Calculated properties

Crystal	Symmetry	System	Method	Remark	Result
AgP3Se6	C2	electrons	r2SCAN + SOC	The undoped crystal's own electrons and holes change the coefficient by 10 μV/K or more up to 10¹⁸ per cm³ at 900 K, and the second set's often at heavier doping and lower temperature too. Those values hang on the gap, and on giving electrons and holes the same relaxation time. r2SCAN usually makes a gap too narrow. HSE06 gives these bands a gap of 1.38 eV	Seebeck coefficient α for a doping density of 1e+18/cm³ at 600 K -602 uV/K; Seebeck coefficient α for a doping density of 1e+19/cm³ at 600 K -405 uV/K; Seebeck coefficient α for a doping density of 1e+20/cm³ at 600 K -221 uV/K; Seebeck coefficient α for a doping density of 1e+21/cm³ at 600 K -84 uV/K
SrNb2O4	Pbcm	conduction electrons	r2SCAN + SOC	-	Seebeck coefficient α for a doping density of 1e+18/cm³ at 600 K -694 uV/K; Seebeck coefficient α for a doping density of 1e+19/cm³ at 600 K -496 uV/K; Seebeck coefficient α for a doping density of 1e+20/cm³ at 600 K -298 uV/K; Seebeck coefficient α for a doping density of 1e+21/cm³ at 600 K -105 uV/K
Zn2SnGeN4	I-4	conduction electrons	r2SCAN + SOC	-	Seebeck coefficient α for a doping density of 1e+18/cm³ at 600 K -327 uV/K; Seebeck coefficient α for a doping density of 1e+19/cm³ at 600 K -150 uV/K; Seebeck coefficient α for a doping density of 1e+20/cm³ at 600 K -48 uV/K
cubic perovskite lead(II) titanate	-	conduction electrons	HSE06 + SOC	-	Seebeck coefficient α for a doping density of 1e+18/cm³ at 600 K -741 uV/K; Seebeck coefficient α for a doping density of 1e+19/cm³ at 600 K -543 uV/K; Seebeck coefficient α for a doping density of 1e+20/cm³ at 600 K -345 uV/K; Seebeck coefficient α for a doping density of 1e+21/cm³ at 600 K -150 uV/K
KNaNdTaO5	P4/nmm	hole carriers	r2SCAN + SOC	-	Seebeck coefficient α for a doping density of 1e+18/cm³ at 600 K 679 uV/K; Seebeck coefficient α for a doping density of 1e+19/cm³ at 600 K 481 uV/K; Seebeck coefficient α for a doping density of 1e+20/cm³ at 600 K 285 uV/K; Seebeck coefficient α for a doping density of 1e+21/cm³ at 600 K 116 uV/K
half-Heusler ZrNiGe	-	hole carriers	HSE06 + SOC	-	Seebeck coefficient α for a doping density of 1e+18/cm³ at 600 K 669 uV/K; Seebeck coefficient α for a doping density of 1e+19/cm³ at 600 K 482 uV/K; Seebeck coefficient α for a doping density of 1e+20/cm³ at 600 K 286 uV/K; Seebeck coefficient α for a doping density of 1e+21/cm³ at 600 K 110 uV/K
SnGeTe2	R3m	holes	r2SCAN + SOC	The undoped crystal's own electrons and holes change the coefficient by 10 μV/K or more up to 10¹⁹ per cm³ at 300 K, up to 10²⁰ at 600 K and up to 10²⁰ at 900 K, and the second set's often at heavier doping and lower temperature too. Those values, of which some even have their sign reversed, hang on the overlap, and on giving electrons and holes the same relaxation time. r2SCAN can close a real gap. HSE06 gives these bands a gap of 0.05 eV	Seebeck coefficient α for a doping density of 1e+18/cm³ at 600 K -83 uV/K; Seebeck coefficient α for a doping density of 1e+19/cm³ at 600 K -69 uV/K; Seebeck coefficient α for a doping density of 1e+20/cm³ at 600 K 56 uV/K; Seebeck coefficient α for a doping density of 1e+21/cm³ at 600 K 35 uV/K
BaCdGe	P6_3/mmc	hole carriers	r2SCAN + SOC	The undoped crystal's own electrons and holes change the coefficient by 10 μV/K or more up to 10²⁰ per cm³ at 300 K, up to 10²⁰ at 600 K and up to 10²⁰ at 900 K, and the second set's often at heavier doping and lower temperature too. Those values, of which some even have their sign reversed, hang on the overlap, and on giving electrons and holes the same relaxation time. r2SCAN can close a real gap. HSE06 gives these bands no gap	Seebeck coefficient α for a doping density of 1e+18/cm³ at 600 K -4 uV/K; Seebeck coefficient α for a doping density of 1e+19/cm³ at 600 K -2 uV/K; Seebeck coefficient α for a doping density of 1e+20/cm³ at 600 K 15 uV/K; Seebeck coefficient α for a doping density of 1e+21/cm³ at 600 K 33 uV/K
LiY(BH4)4 (lithium yttrium borohydride)	P-42m	hole carriers	HSE06 + SOC	-	Seebeck coefficient α for a doping density of 1e+18/cm³ at 600 K 750 uV/K; Seebeck coefficient α for a doping density of 1e+19/cm³ at 600 K 552 uV/K; Seebeck coefficient α for a doping density of 1e+20/cm³ at 600 K 355 uV/K; Seebeck coefficient α for a doping density of 1e+21/cm³ at 600 K 164 uV/K
NaPF6	Fm-3m	electrons	HSE06 + SOC	-	Seebeck coefficient α for a doping density of 1e+18/cm³ at 600 K -525 uV/K; Seebeck coefficient α for a doping density of 1e+19/cm³ at 600 K -329 uV/K; Seebeck coefficient α for a doping density of 1e+20/cm³ at 600 K -148 uV/K
Cu2B2Se3S	C2	electrons	r2SCAN + SOC	-	Seebeck coefficient α for a doping density of 1e+18/cm³ at 600 K -523 uV/K; Seebeck coefficient α for a doping density of 1e+19/cm³ at 600 K -330 uV/K; Seebeck coefficient α for a doping density of 1e+20/cm³ at 600 K -173 uV/K; Seebeck coefficient α for a doping density of 1e+21/cm³ at 600 K -71 uV/K
SrPO3F (strontium monofluorophosphate)	P2_1/c	conduction electrons	HSE06 + SOC	-	Seebeck coefficient α for a doping density of 1e+18/cm³ at 600 K -489 uV/K; Seebeck coefficient α for a doping density of 1e+19/cm³ at 600 K -294 uV/K; Seebeck coefficient α for a doping density of 1e+20/cm³ at 600 K -121 uV/K
GeBr2F10	P21/c	holes	HSE06 + SOC	The holes are so heavy that they may hop rather than move in bands, which the calculation assumes	Seebeck coefficient α for a doping density of 1e+18/cm³ at 600 K 832 uV/K; Seebeck coefficient α for a doping density of 1e+19/cm³ at 600 K 634 uV/K; Seebeck coefficient α for a doping density of 1e+20/cm³ at 600 K 435 uV/K; Seebeck coefficient α for a doping density of 1e+21/cm³ at 600 K 236 uV/K
Rb2SrCr2O8	R-3m	hole carriers	r2SCAN + SOC	-	Seebeck coefficient α for a doping density of 1e+18/cm³ at 600 K 786 uV/K; Seebeck coefficient α for a doping density of 1e+19/cm³ at 600 K 588 uV/K; Seebeck coefficient α for a doping density of 1e+20/cm³ at 600 K 390 uV/K; Seebeck coefficient α for a doping density of 1e+21/cm³ at 600 K 200 uV/K
Li5NbO5	C2/c	conduction electrons	r2SCAN + SOC	-	Seebeck coefficient α for a doping density of 1e+18/cm³ at 600 K -605 uV/K; Seebeck coefficient α for a doping density of 1e+19/cm³ at 600 K -408 uV/K; Seebeck coefficient α for a doping density of 1e+20/cm³ at 600 K -223 uV/K; Seebeck coefficient α for a doping density of 1e+21/cm³ at 600 K -102 uV/K
Ba2Sc2O5	Pbam	hole carriers	r2SCAN + SOC	The holes are so heavy that they may hop rather than move in bands, which the calculation assumes	Seebeck coefficient α for a doping density of 1e+18/cm³ at 600 K 787 uV/K; Seebeck coefficient α for a doping density of 1e+19/cm³ at 600 K 589 uV/K; Seebeck coefficient α for a doping density of 1e+20/cm³ at 600 K 390 uV/K; Seebeck coefficient α for a doping density of 1e+21/cm³ at 600 K 191 uV/K